DFT results

K4MnPd3F12 (P-1, triclinic) by hybrid DFT (HSE06) => formation energy per atom -2.3 eV per atom
Lu2MgGe2 (P4/mbm, tetragonal) by DFT (r2SCAN) => shear modulus μ 65 GPa, Young's modulus E 155 GPa
KCrBr3 (Cc, monoclinic) by a study of an altermagnet's splitting in HSE06 (with r2SCAN+U+rVV10's k-mesh correction) => average altermagnetic splitting ⟨ΔE⟩ from HSE06 0.065 eV
Cu2ZnSnS4 (copper zinc tin sulfide) (I-4, tetragonal) by hybrid DFT (HSE06) => theoretical energy gap 1.3 eV
CsCuCdSe2 (I-4m2, tetragonal) by DD-r2SCANH with spin-orbit coupling => theoretical energy gap 2.4 eV
Al3BO6 (P-1, triclinic) by r2SCAN+U => magnetic moment per atom 0.0 μB per atom
Fe2SbO6 (Cm, monoclinic) by DFT (r2SCAN) => formation energy per atom -1.5 eV per atom
FeBrF (Cm, monoclinic) by r2SCAN+rVV10 => mass per unit volume 4.50 g cm⁻³, formation energy ΔE_cp relative to the most competing phases 162 meV per atom, energy of cohesion 3.81 eV per atom